[r2SCAN] GaAs in F-43m, Si on Ga's site at the Ga core of the Frank partial of vacancy type, Burgers vector 1/3⟨111⟩, line along ⟨110⟩, fault plane (111), lowest core structure found, one defect per 16.0 Å of line: shortest bond length of Si at the dislocation core in the +1 charge state = 2.35 Å, Löwdin Q(Si), core site, charge state +1 = 0.27 e, distance of the lowest-energy site from the dislocation core centre, charge state +1 = 3.3 Å, Voronoi excess volume, before segregation, of its most favourable core site at charge +1 = -2.9 %
[r2SCAN] SiC in F-43m, Si-on-C substitution in the Si core of the 90° partial dislocation (Shockley type), Burgers vector 1/6⟨112⟩, line along ⟨110⟩, glide plane (111), core structure: glide set, with the double-period reconstruction, one defect per 12.3 Å of line: dNN(Si), bulk, q = 0 = 2.15 Å, Lowdin charge of Si, bulk defect in charge state 0 = -0.18 e, V_rel in bulk (charge state 0) = 15.8 Å^3